Simulation summary

PBEsol ΔSCF on r²SCAN+rVV10 geometries gives a C atom (in C9H17HfN2O3; bonded to 2 H, N and O) of the adsorbed product of the step O-Hf(C5H5)(NMe2)2* + O3 → O-Hf(C5H5)(NMe2)(NMeCH2-OOOH)* (earlier: HfCp(NMe2)3 binds at O-H and loses NMe2 as HNMe2) on OH-terminated α-cristobalite SiO2(101) bearing 4.9 single Si–OH groups per square nanometer (at a coverage of 0.61/nm²) (remark: not checked against measurements; the product may have lower forms) a shift in C 1s core-electron binding energy (CEBE) from C coordinated to 3 H and one N in an isolated HfCp(NMe2)3 molecule of 1.88 eV.